Computed values

According to r2SCAN, a freestanding [2$\bar{1}$$\bar{1}$0]-oriented nanowire, 1.06 nm in diameter, of Cu$_2$Al$_3$ (No. 164) (wire stoichiometry Al$_{15}$Cu$_{10}$, 25 atoms in the 1D unit cell, competing state with no spin polarization) (remark: not checked against measurements; not relaxed again in its lowest spin state; another spin state competes; the magnetic state may be spurious) has a ballistic conductance per cross-sectional area (300 K, current along the wire) of 0.644 ×10¹⁵ S/m².
According to DD-PBE0, Cl on O's site in amorphous In2O3 (at an O site originally bonded to In at 2.10 Å, In at 2.18 Å, In at 2.21 Å, In at 2.22 Å, Fermi level at the conduction band minimum, against ½Cl2 and ½O2) (remark: a learned potential made the glass; not checked against measurements; one site in one model; includes a lasting rearrangement of the glass) has a formation energy (charge +1) of 1.11 eV.
According to r²SCAN+rVV10, Mg/Nb co-doped tetragonal HfO$_2$ (P42/nmc) with 6.25% Mg and 12.5% Nb on the cation sites (fully relaxed, single Hf$_{26}$Nb$_4$Mg$_2$O$_{64}$ SQS) (remark: the tetragonal cell is distorted, and is tetragonal only on average) has an effective coordination number of O of 3.1 and a mean bond length of O of 2.104 Å.
At the r2SCAN level, an SnS-type monolayer of SnGeSe$_2$ (Ge and Se above, Sn and Se below) (high-symmetry nonpolar form, relaxed lattice) (remark: not checked against measurements) shows an energy relative to the polar form of 158.89 meV per 4-atom cell.
At the r²SCAN+rVV10 level, the reaction O-H* + Si(OEt)4 + MeNH2 → O-Si(OEt)3* + EtOH + MeNH2 (first ligand exchange) on (101)-oriented alpha-cristobalite SiO$_2$ with a silanol number of 4.9 OH/nm2 (all single silanols) (cell area 1.63 nm²) shows a change in the cell's outward dipole (after the step, with any gaseous product gone, from the surface before the step) of 0.69 e Å.
According to optB88-vdW//rev-vdW-DF2, the reaction HCOOH* → HCO* + OH* on Rh(111) precovered with 1.9 (Cp) per nm² (supercell area of 1.57 nm²) (remark: the same calculation in rev-vdW-DF2 missed its lab check on clean surfaces' barriers; the clean surface's cell may differ in width) has an energy of the transition state less that on the clean surface, both relative to the gas of -0.14 eV.
At the r2SCAN level, a H interstitial defect next to Y at the Hf position ($\mathrm{H_{i}}$–$\mathrm{Y_{Hf}}$) in ordered Hf$_{0.5}$Zr$_{0.5}$O$_2$ (No. 7) (polar orthorhombic phase, Hf and Zr in alternate (001) planes, charge 0, atom: O with 1 H at 0.98 Å, 1 Hf at 2.13 Å, 1 Zr at 2.31 Å and 1 Y at 2.34 Å, 1.0 Å from the defect) shows a Bader charge of O (ground state) of -1.36 e and a change in the Bader charge of O (from the perfect crystal) of -0.04 e.
At the PBE0-D3(BJ)/SMD//B3LYP-D4 level, the process H$_2$O$_2$ + SiH$_2$(OH)$_2$ → H$_2$O + SiH(OH)$_3$ in the aqueous phase (1 M undissociated species in pure water, implicit solvent only) (remark: checked against only a few measurements) shows a Gibbs energy of reaction at 25 °C of -442.6 kJ/mol.
According to HSE06 ΔSCF on r²SCAN+rVV10 geometries, a C atom (in a molecule with no bond to the surface; bonded to H and 2 C) of intact adsorbed 2,2,6,6-tetramethyl-3,5-heptanedione (enol) on hydroxylated α-Al$_2$O$_3$(0001) (15.3 bridging OH/nm²) (θ = 0.73 nm⁻²) (remark: not checked against measurements) has a core-level C 1s binding-energy shift (relative to C bonded to H and 2 C in gaseous Hthd) of -0.32 eV.
According to RPBE//rev-vdW-DF2, the reaction Ni(CH2CHCH2)2* → Ni(CH2CHCH2)(CH2CHCH)* + H* on Ni-terminated δ-Ni2Si(100) (axes b < a < c) precovered with 7.6 H per nm² (1.05 nm² cell) (remark: the layer rearranges into a higher form than its reference, and a lower one may exist; it binds differently on the clean surface) has an energy of the transition state less that on the clean surface, both relative to the gas of 0.86 eV.
At the r²SCAN-D4/SMD//B3LYP-D4 level, the process NH$_2$OH + Si(OH)(GeH$_3$)$_3$ → Si(OH)(GeH$_3$)$_2$(ONH$_2$) + GeH$_4$ in the aqueous phase (1 M undissociated species in pure water, implicit solvent only) (remark: checked against only a few measurements) shows a Gibbs energy of reaction at 25 °C of -72.9 kJ/mol.
According to PBEsol on r²SCAN+rVV10 geometries, perovskite BaTiO3 with 1 Ta for Ti and 1 N for O in 8 formula units (lowest arrangement found, stress-free, space group Cm, pseudocubic axes a ≤ b ≤ c) (remark: not checked against measurements) has a mean Born effective charge of Ta along a of 7.13 e, a mean Born effective charge of Ta along b of 7.13 e, a mean Born effective charge of Ta along c of 7.97 e, a mean Born effective charge of O along a of -3.09 e, a mean Born effective charge of O along b of -3.09 e and a mean Born effective charge of O along c of -2.86 e.
At the r2SCAN level, P on N's site next to interstitial Ga in wurtzite GaN (P63mc) (net spin 1 μB at charge +2 and 0 μB at charge +1) (remark: one charge is never the lowest (negative U); such barriers missed their lab check, and real ones can be far lower) shows a classical capture barrier from the configuration-coordinate curves (electron capture at charge +2) of 0.04 eV, a Marcus capture barrier (electron capture at charge +2) of 0.02 eV, a classical capture barrier from the configuration-coordinate curves (hole capture at charge +1) of 0.12 eV and a Marcus capture barrier (hole capture at charge +1) of 0.10 eV.
According to r²SCAN + harmonic transition-state theory, C hopping between interstitial positions in Ta$_2$N (No. 162) (C replacing N at rest, the N atom expelled, fastest in-plane direction of (001), 1 bar CH$_4$ + 1 bar H$_2$, ideal dilute solution, no compound phase) (remark: not checked against measurements; the lowest interstitial has a host atom off its site, which may take a high barrier to reach; in the undisturbed crystal it would dissolve less, bind to vacancies more strongly and perhaps move faster; reaching this path from the most stable site may cost more) has a log10 of the permeability in atoms/(m s) (100 °C) of -24.5.
At the r²SCAN+rVV10//rev-vdW-DF2 level, the reaction Al(CH3CH(CH2)CH3)2(hfac)* → Al(CH3CH(CH2)CH3)(hfac)* + CH3CH(CH2)CH3* on Al/Cu-terminated θ-CuAl2(101) (hfac: hexafluoroacetylacetonate) (remark: the same calculation in rev-vdW-DF2 missed its lab check; the surface itself rearranges; the barrier may be far too high, as the top wasn't joined to the reactant; no saddle, as the path falls straight to the products; further bonds break past the saddle) shows an energy of the proposed path's top above the adsorbed reactant of 0.30 eV.
According to PBEsol, Ni3Al (Pm-3m) (L12 structure, in shear on (111) along [11-2], other stresses relaxed) has a strain energy (at 1.4% shear strain) of 0.4 meV/atom, a strain energy (at 3.5% shear strain) of 2.6 meV/atom, a strain energy (at 7% shear strain) of 9.3 meV/atom and a strain energy (at 10.5% shear strain) of 18.4 meV/atom.